Simulation summary

1. ordered Mg₀.₅Cd₀.₅F₂ (I4₁md, tetragonal): TPSSh (remark: doubtful: it includes the strain energy of another functional's geometry) ΔE_mix vs. P42/mnm MgF₂ and P42/mnm CdF₂ 30.60 meV atom⁻¹